Simulation summary

Crystal, Symmetry, Method, Theoretical band gap [eV]
V3Co20B6, "Fm-3m, No. 225", r²SCAN, 0.00